Calculated properties

Rh₆In₅Al [Cmmm, #65]
functional: r2SCAN meta-GGA
permittivity at 633 nm (ε1): 1.3
permittivity at 633 nm (ε2): 17

LaPtIn₆ [P4/mmm, #123]
functional: r2SCAN meta-GGA
permittivity at 633 nm (ε1): -2.3
permittivity at 633 nm (ε2): 28